First-principles data

| crystal | system | functional | remark | minimum segregation energy over all sites, relative to a substitutional site in bulk Ru (negative if bound) [eV] |
|---|---|---|---|---|
| Hf at the (11-22)[1-100] symmetric tilt grain boundary of hcp Ru | one solute atom per 0.95 nm² | DFT (PBEsol) | the same calculation in r2SCAN missed its lab check | -0.57 |